hcp Ir in P63/mmc was studied in DFT-PBEsol (remark: doubtful), where its mean Fermi speed equals 5.401 10⁵ m/s. rock-salt AgF in Fm-3m ((110) biaxial strain, ε = +0.5%) was studied in DFT-PBE, where its mean Fermi speed equals 2.117 10⁵ m/s.